{"compound": "Sn3Ni2Hf3", "space_group": "#38", "method": "GGA-PBE", "density [g/cm³]": 10.48, "E_hull (compound itself excluded from the hull) [meV atom⁻¹]": 111, "cohesive energy [eV per atom]": 5.23, "Fermi-level density of states [per eV per atom]": 0.32}
{"compound": "Mo2WTa3N2", "space_group": "#99", "method": "GGA-PBE", "density [g/cm³]": 14.42, "E_hull (compound itself excluded from the hull) [meV atom⁻¹]": 39, "cohesive energy [eV per atom]": 7.59, "Fermi-level density of states [per eV per atom]": 0.32}
{"compound": "Be2CsGeAs3", "space_group": "#40", "method": "r²SCAN", "density [g/cm³]": 4.90, "cohesive energy [eV per atom]": 3.29}
{"compound": "Ru2LaSi2N", "space_group": "#139", "method": "r²SCAN", "density [g/cm³]": 7.10, "E_hull (compound itself excluded from the hull) [meV atom⁻¹]": 5, "cohesive energy [eV per atom]": 6.14, "Fermi-level density of states [per eV per atom]": 0.22}
{"compound": "OsRb2O4", "space_group": "#189", "method": "r²SCAN", "density [g/cm³]": 5.67, "cohesive energy [eV per atom]": 4.52}
{"compound": "Cr2KO4", "space_group": "#11", "method": "r2SCAN+rVV10", "density [g/cm³]": 3.77, "E_hull (compound itself excluded from the hull) [meV atom⁻¹]": 35, "cohesive energy [eV per atom]": 5.13, "Fermi-level density of states [per eV per atom]": 0.55}
{"compound": "Zn2Mg3Ba", "space_group": "#191", "method": "r²SCAN", "density [g/cm³]": 3.75, "E_hull (compound itself excluded from the hull) [meV atom⁻¹]": 21, "cohesive energy [eV per atom]": 1.82, "Fermi-level density of states [per eV per atom]": 0.61}
{"compound": "CrBeO2", "space_group": "#131", "method": "r2SCAN+U", "density [g/cm³]": 4.25}